Simulation summary

Within optB88-vdW on rev-vdW-DF2 geometries, an ordered monolayer of the thiol C12H23F3S (R-SH → RS* + ½ H2, R = 12,12,12-trifluorododecyl) on pristine (100) facet of Cu (3.94 molecules per nm², 1 per cell) (remark: not checked against measurements; without the metal adatoms that real thiolates bind) is found to have an energy of reaction per attached molecule starting from the unfunctionalised substrate and the gas (negative if downhill) of -2.85 eV.